Simulation summary

Ca2NiRuO6(001) in C2/m, #12, outermost layer half a plane of Ni, subsurface O, from the bulk band edges | HSE06 | E_vac − E_VBM: 5.3 eV
HfTe3 in P21/m, dilute Sn solute | r2SCAN+rVV10 (remark: it replaces Hf; with a chemical potential of -2.89 eV for the replaced atom) | heat of solution ΔH_sol from the pure element: 0.48 eV
A-La2O3, La-site C (C_La) | PBE0 (remark: C_La(-3) can rearrange into a lower defect; C_La can rearrange into a lower defect; the host may rearrange around C_La(-3)) | (+1/−3) defect level above the top of the valence band: 4.42 eV
Bi5Ru2O12 in C2/m | r2SCAN | magnetization M: 0.0 μB per atom
Mg5Zn in P4/mmm, (001) surface, ending in Mg over Zn and, on the other side, ending in Mg over Mg, Mg, Mg and Zn | r2SCAN | mean surface energy γ: 0.76 J/m^2 | mean tensile surface stress τ (in-plane average): 0.7 N/m
ZnNi9O10(101) in P-1, #2, outermost layer 2 O (out of Ni2O2), subsurface 2 Ni (out of Ni2O2), Ni2O2 and ZnNiO2, from the bulk band edges | HSE06 | EA: 3.9 eV
V5W3O20 in P1, #1 | r2SCAN+U | atomic volume: 13 Å³/atom
Pb5Zr4TiO15 in Cm, #8, Pb-site Tl (Tl_Pb), 2a position (-0.0, 0, 0.8), optimal growth conditions for forming this defect | r2SCAN with HSE06 band edges (remark: further charges may be stable) | defect formation energy at mid-gap: -0.20 eV
patronite VS4 in C2/c | r2SCAN+rVV10 | formation energy relative to the convex hull: 0.0 meV atom⁻¹ | atomization energy per atom: 4.11 eV/atom | ρ: 2.83 g/cc; vs experimental value: density = 2.81 g/cm³ (patronite)
w-AlN, S–vacancy defect pair (S_N–V_N) | HSE06 (remark: S_N–v_N(+4) may not be converged; shallow levels aren't counted) | maximum stable charge: 4 e
K2(H6TeO6)(SeO4) in C2/c, #15, (11-1) surface, outermost layer KO (out of KO2), subsurface O (out of OSe), Se (out of OSe), O, H, O (out of KO2) and 2 H, from the bulk band edges | r2SCAN | EA: 2.9 eV
Sr2P2O7(100) in Pnma, #62, outermost layer O (out of SrO), subsurface P, 2 O, O, Sr (out of SrO), 2 O, Sr, PO, PO, Sr, 2 O and SrO, from the bulk band edges | HSE06 | E_vac − E_VBM: 9.2 eV
grossite CaAl4O7, neutral O vacancy (V_O), Wyckoff position 8f (0.12, 0.25, 0.65), in the O-rich limit | r2SCAN | formation energy E_f: 6.5 eV
rock salt MgO, Sc–H defect pair (Sc_Mg–H_i) | PBE0 | (+2/0) defect level above the top of the valence band: 4.40 eV
MgCuAs(100) in P4/nmm, #129, outermost layer half a plane of MgCuAs, subsurface MgCuAs | r2SCAN | surface relaxation Δz of the outer Mg atoms (relative to the slab center, outward positive): -0.40 Å | surface relaxation Δz of the outer As atoms (relative to the slab center, outward positive): 0.11 Å | surface relaxation Δz of the outer Cu atoms (relative to the slab center, outward positive): -0.32 Å
CdInAsS in R3m, (11-20) surface, ending in CdInAsS over CdInAsS | r2SCAN+rVV10 | surface relaxation Δz of the outer Cd atoms (relative to the slab center, outward positive): -0.54 Å | surface relaxation Δz of the outer In atoms (relative to the slab center, outward positive): -0.46 Å | surface relaxation Δz of the outer As atoms (relative to the slab center, outward positive): 0.40 Å | surface relaxation Δz of the outer S atoms (relative to the slab center, outward positive): -0.05 Å